Task: estimate the r²SCAN result for Pd₆BiSb (space group Pmma, No. 51).
Answer: optical reflectivity R at 450 nm 51 %, optical reflectivity R at 550 nm 57 %, optical reflectivity R at 633 nm 59 % and optical reflectivity R at 650 nm 60 %

Task: estimate the r²SCAN result for NbRhIr₄ (space group Cmmm, No. 65).
Answer: optical reflectivity R at 450 nm 65 %, optical reflectivity R at 550 nm 66 %, optical reflectivity R at 633 nm 68 % and optical reflectivity R at 650 nm 68 %

Q: What does r²SCAN give for MgTi₂Pt₂ (space group P4/mbm, No. 127)?
A: The optical reflectivity R at 450 nm is 49 %, the optical reflectivity R at 550 nm is 58 %, the optical reflectivity R at 633 nm is 56 % and the optical reflectivity R at 650 nm is 57 %.

Task: estimate the r²SCAN result for TiWMnFe (space group F4̄3m, No. 216).
Answer: optical reflectivity R at 450 nm 57 %, optical reflectivity R at 550 nm 63 %, optical reflectivity R at 633 nm 61 % and optical reflectivity R at 650 nm 61 %

Q: What does r²SCAN give for CuAuZn3 (space group Cmcm)?
A: The optical reflectivity R at 450 nm is 68 %, the optical reflectivity R at 550 nm is 74 %, the optical reflectivity R at 633 nm is 76 % and the optical reflectivity R at 650 nm is 76 %.

Q: What does r²SCAN give for Ir₂InB₂ (space group Fddd, No. 70)?
A: The optical reflectivity R at 450 nm is 41 %, the optical reflectivity R at 550 nm is 39 %, the optical reflectivity R at 633 nm is 40 % and the optical reflectivity R at 650 nm is 40 %.

Q: What does r²SCAN give for BaAu4As3 (space group P4/mmm)?
A: The optical reflectivity R at 450 nm is 52 %, the optical reflectivity R at 550 nm is 53 %, the optical reflectivity R at 633 nm is 51 % and the optical reflectivity R at 650 nm is 51 %.

Q: What does r²SCAN give for La₈CO₄N₃ (space group R3̄m, No. 166)?
A: The optical reflectivity R at 450 nm is 14 %, the optical reflectivity R at 550 nm is 9 %, the optical reflectivity R at 633 nm is 13 % and the optical reflectivity R at 650 nm is 16 %.

Task: estimate the r²SCAN result for LaInAl (space group Immm, No. 71).
Answer: optical reflectivity R at 450 nm 45 %, optical reflectivity R at 550 nm 45 %, optical reflectivity R at 633 nm 47 % and optical reflectivity R at 650 nm 48 %

Q: What does r²SCAN give for Hf6InSb2 (space group P-62m)?
A: The optical reflectivity R at 450 nm is 42 %, the optical reflectivity R at 550 nm is 58 %, the optical reflectivity R at 633 nm is 57 % and the optical reflectivity R at 650 nm is 58 %.

Task: estimate the r²SCAN result for La₆RhIr₂Pd (space group R3, No. 146).
Answer: optical reflectivity R at 450 nm 44 %, optical reflectivity R at 550 nm 44 %, optical reflectivity R at 633 nm 43 % and optical reflectivity R at 650 nm 45 %

Task: estimate the r²SCAN result for Ni₃AuAs₈ (space group R3̄, No. 148).
Answer: optical reflectivity R at 450 nm 63 %, optical reflectivity R at 550 nm 61 %, optical reflectivity R at 633 nm 59 % and optical reflectivity R at 650 nm 59 %

Q: What does r²SCAN give for CaAuIn₄ (space group Cmcm, No. 63)?
A: The optical reflectivity R at 450 nm is 70 %, the optical reflectivity R at 550 nm is 68 %, the optical reflectivity R at 633 nm is 71 % and the optical reflectivity R at 650 nm is 71 %.

Q: What does r²SCAN+rVV10 give for Sr₂LaGaO (space group P4/mmm, No. 123)?
A: The optical reflectivity R at 450 nm is 45 %, the optical reflectivity R at 550 nm is 46 %, the optical reflectivity R at 633 nm is 50 % and the optical reflectivity R at 650 nm is 50 %.

Task: estimate the r²SCAN result for HfFe₄P₁₂ (space group Im3̄, No. 204).
Answer: optical reflectivity R at 450 nm 46 %, optical reflectivity R at 550 nm 45 %, optical reflectivity R at 633 nm 47 % and optical reflectivity R at 650 nm 47 %

Task: estimate the r²SCAN result for SrAgAuZn2 (space group Imm2).
Answer: optical reflectivity R at 450 nm 71 %, optical reflectivity R at 550 nm 73 %, optical reflectivity R at 633 nm 78 % and optical reflectivity R at 650 nm 79 %

Task: estimate the r²SCAN result for LaCeRu2Sn2 (space group Cm).
Answer: optical reflectivity R at 450 nm 46 %, optical reflectivity R at 550 nm 47 %, optical reflectivity R at 633 nm 49 % and optical reflectivity R at 650 nm 50 %

Task: estimate the r²SCAN result for Ca4AlGe3 (space group Pmm2).
Answer: optical reflectivity R at 450 nm 47 %, optical reflectivity R at 550 nm 39 %, optical reflectivity R at 633 nm 38 % and optical reflectivity R at 650 nm 38 %

Q: What does r²SCAN give for YAg₂Au₈ (space group C2/m, No. 12)?
A: The optical reflectivity R at 450 nm is 47 %, the optical reflectivity R at 550 nm is 67 %, the optical reflectivity R at 633 nm is 72 % and the optical reflectivity R at 650 nm is 73 %.

Task: estimate the r²SCAN result for CaHfZrIr₂ (space group I4̄m2, No. 119).
Answer: optical reflectivity R at 450 nm 41 %, optical reflectivity R at 550 nm 43 %, optical reflectivity R at 633 nm 44 % and optical reflectivity R at 650 nm 45 %

Q: What does r²SCAN+rVV10 give for GeSe (space group R-3m)?
A: The optical reflectivity R at 450 nm is 41 %, the optical reflectivity R at 550 nm is 43 %, the optical reflectivity R at 633 nm is 44 % and the optical reflectivity R at 650 nm is 43 %.

Task: estimate the r²SCAN result for Sc₃Pd₄Ge₂Si₂ (space group Immm, No. 71).
Answer: optical reflectivity R at 450 nm 49 %, optical reflectivity R at 550 nm 49 %, optical reflectivity R at 633 nm 49 % and optical reflectivity R at 650 nm 49 %

Q: What does r²SCAN give for Pd₂MnIn (space group P4/mmm, No. 123)?
A: The optical reflectivity R at 450 nm is 51 %, the optical reflectivity R at 550 nm is 48 %, the optical reflectivity R at 633 nm is 46 % and the optical reflectivity R at 650 nm is 48 %.

Q: What does r²SCAN give for BaLaCu₂Si₂ (space group P3̄m1, No. 164)?
A: The optical reflectivity R at 450 nm is 31 %, the optical reflectivity R at 550 nm is 35 %, the optical reflectivity R at 633 nm is 54 % and the optical reflectivity R at 650 nm is 56 %.